Computed values

When OsSc₆Te₂ (space group P-62m) is calculated with r2SCAN+rVV10, from the Fermi surface, the average plasma frequency is 1.73 eV. We ran r2SCAN, from the Fermi surface on ZnCu₄Pt₂ (space group C2/m) and found that its average plasma frequency is 6.11 eV. We ran PBEsol, from the Fermi surface on OsSi2 (space group C2/m) and found that its average plasma frequency is 1.57 eV. We ran r2SCAN+rVV10, from the Fermi surface on YTe3 (space group P21/m) and found that its average plasma frequency is 2.64 eV. We ran r2SCAN, from the Fermi surface on In₆Cu₂O₅Br₅ (space group Pmmn) and found that its average plasma frequency is 2.62 eV. We ran r2SCAN, from the Fermi surface on ScTi3Mo3 (space group R-3) and found that its average plasma frequency is 2.96 eV. We ran r2SCAN, from the Fermi surface on Ta₂O₃F₃ (space group R-3m) and found that its average plasma frequency is 3.50 eV. When ReWTa₂ (space group P4/mmm) is calculated with r2SCAN, from the Fermi surface, the average plasma frequency is 6.22 eV.